[r2SCAN+rVV10] hydroxylated (-111) face of monoclinic-phase HfO2 with singly coordinated OH at 2.3 nm⁻² and bridging OH at 2.3 nm⁻², loss peak (mostly the bend of OH bonded to two Hf) in the infrared difference spectrum (after less before, reacting groups only, field normal to the surface, 20 cm-1 line width) of the step O-H* + ZrCl4 → O-ZrCl3* + HCl, supercell cross-section 1.3 nm² (remark: not checked against measurements; the product may have lower forms): lost infrared intensity, normalised to one cell and quoted for a single line of matching height = 1.5 km/mol
[r2SCAN+rVV10] α-cristobalite SiO2(101) surface with 4.9 single silanol groups per nm², loss peak (mostly the bend of OH bonded to Hf and Si) in the infrared difference spectrum (after less before, reacting groups only, field normal to the surface, 20 cm-1 line width) of the step O-HfI3* + H2S → O-HfI2(SH)* + HI (earlier: HfI4 binds at O-H and loses I as HI), supercell cross-section 1.6 nm² (remark: not checked against measurements; the product may have lower forms): lost infrared intensity, normalised to one cell and quoted for a single line of matching height = 100 km/mol
[r2SCAN+rVV10] clean Ru(0001), loss peak (mostly the antisymmetric C-H stretch of CH3 bonded to C) in the infrared difference spectrum (after less before, reacting groups only, field normal to the surface, 20 cm-1 line width) of the step Et* → CH2=CH2* + H* (earlier: Et is adsorbed alone), supercell cross-section 1.0 nm² (remark: not checked against measurements; the product may have lower forms): lost infrared intensity, normalised to one cell and quoted for a single line of matching height = 4.8 km/mol
[r2SCAN+rVV10] amorphous InGaZnO4 with 6.9 OH per nm², loss peak (mostly the O-H stretch of hydrogen-bonded OH bonded to Ga and In) in the infrared difference spectrum (after less before, reacting groups only, field normal to the surface, 20 cm-1 line width) of the step O-ZrCl3* + H2O → O-ZrCl2(OH)* + HCl (earlier: ZrCl4 binds at O-H and loses Cl as HCl), 1.2 nm² cell (remark: not checked against measurements; one small patch, and a learned potential made the glass; other bonds also changed, which the equation doesn't show; the product may have lower forms): lost infrared intensity, normalised to one cell and quoted for a single line of matching height = 13 km/mol